Simulation summary

Zr3ZnGa3 (C2/m) by DFT-r2SCAN => elastic constant C11 242 GPa, elastic constant C12 78.2 GPa, elastic constant C13 51.8 GPa, elastic constant C22 187 GPa, elastic constant C23 98.4 GPa, elastic constant C33 212 GPa